Computed values

Compound & Symmetry & System & Theory & Work function [eV] \\
\hline
Ta3Pd7Au2 & I4/mmm & (116) surface & DFT-r2SCAN & 4.85 \\
Hf₄IrRh₅ & Cmmm & (010) surface plane & DFT-r2SCAN & 4.15 \\